Computed values

[r2SCAN meta-GGA] LaRh6Ge3As (space group #187): elastic stiffness constant C11 = 298 GPa, elastic stiffness constant C12 = 124 GPa, elastic stiffness constant C13 = 147 GPa, elastic stiffness constant C33 = 272 GPa, elastic stiffness constant C44 = 89.9 GPa
[r2SCAN meta-GGA] Mg2AgZnGa (space group #11): elastic stiffness constant C11 = 79.8 GPa, elastic stiffness constant C12 = 45.2 GPa, elastic stiffness constant C13 = 53.2 GPa, elastic stiffness constant C22 = 114 GPa, elastic stiffness constant C23 = 41.0 GPa, elastic stiffness constant C33 = 116 GPa
[r2SCAN meta-GGA] VFe6Al5 (space group #12): elastic stiffness constant C44 = 133 GPa, elastic stiffness constant C55 = 94.5 GPa, elastic stiffness constant C66 = 117 GPa, elastic stiffness constant C15 = 17.0 GPa, elastic stiffness constant C25 = -1.6 GPa, elastic stiffness constant C35 = -29.5 GPa
[r2SCAN meta-GGA] Ba2Cu5F14 (space group #15): elastic stiffness constant C46 = 11.1 GPa
[r2SCAN meta-GGA] La4Ni2GaGe4 (space group #12): elastic stiffness constant C46 = 3.8 GPa
[r2SCAN meta-GGA] Ba4Sn2O (space group #11) (remark: elastically unstable): elastic stiffness constant C46 = -0.2 GPa
[r2SCAN meta-GGA] NbIr (space group #11): elastic stiffness constant C44 = 80.4 GPa, elastic stiffness constant C55 = 47.2 GPa, elastic stiffness constant C66 = 111 GPa, elastic stiffness constant C15 = 30.4 GPa, elastic stiffness constant C25 = 8.6 GPa, elastic stiffness constant C35 = 36.4 GPa
[r2SCAN meta-GGA] CaNiPtSi2 (space group I-4m2): elastic stiffness constant C11 = 198 GPa, elastic stiffness constant C12 = 63.0 GPa, elastic stiffness constant C13 = 94.3 GPa, elastic stiffness constant C33 = 208 GPa, elastic stiffness constant C44 = 71.1 GPa, elastic stiffness constant C66 = 22.4 GPa
[r2SCAN meta-GGA] Pd2Ag5 (space group #12): elastic stiffness constant C44 = 55.9 GPa, elastic stiffness constant C55 = 33.2 GPa, elastic stiffness constant C66 = 55.5 GPa, elastic stiffness constant C15 = -18.4 GPa, elastic stiffness constant C25 = -0.7 GPa, elastic stiffness constant C35 = 18.6 GPa
[r2SCAN+rVV10] Ba2GeS4 (space group #62): elastic stiffness constant C11 = 82.3 GPa, elastic stiffness constant C12 = 27.9 GPa, elastic stiffness constant C13 = 30.4 GPa, elastic stiffness constant C22 = 80.2 GPa, elastic stiffness constant C23 = 18.2 GPa, elastic stiffness constant C33 = 47.3 GPa
[r2SCAN meta-GGA] CaPtSi (space group Pnma): elastic stiffness constant C11 = 161 GPa, elastic stiffness constant C12 = 73.1 GPa, elastic stiffness constant C13 = 77.9 GPa, elastic stiffness constant C22 = 187 GPa, elastic stiffness constant C23 = 94.6 GPa, elastic stiffness constant C33 = 158 GPa
[r2SCAN meta-GGA] Y3Cu4P4O2 (space group #139): elastic stiffness constant C11 = 216 GPa, elastic stiffness constant C12 = 57.2 GPa, elastic stiffness constant C13 = 69.8 GPa, elastic stiffness constant C33 = 142 GPa, elastic stiffness constant C44 = 38.0 GPa, elastic stiffness constant C66 = 54.9 GPa